Cu(O2)(SeO3) (P212121) was studied in r²SCAN shifted to the HSE06 gap, where its computed offset of the absorption onset above the band gap equals 0.06 eV, its threshold energy for direct absorption of 10 per micrometer equals 2.48 eV, its 589 nm absorption coefficient due to k-conserving transitions equals 0.00 per μm and its photovoltaic efficiency limit of a 0.5 μm film from direct optical transitions equals 13.9 %. Within r²SCAN+rVV10 shifted to the HSE06 gap, Rb$_2$HgNpBr$_6$ (R$\bar{3}$) is found to have a computed offset of the absorption onset above the band gap of 0.07 eV, a threshold energy for direct absorption of 10 per micrometer of 1.94 eV, a 589 nm absorption coefficient due to k-conserving transitions of 23 per μm and a photovoltaic efficiency limit of a 0.5 μm film from direct optical transitions of 18.2 %.